Compound	Symmetry	Theory	Static permittivity, as AMSET was given it	Polar phonon's effective energy [meV]
Ag2GaAlSe2S2	C2	phonons at Γ and the response to a field (r2SCAN)	9.0	28
chalcopyrite CuGaSe2	-	phonons at Γ and the response to a field (r2SCAN)	12.0	30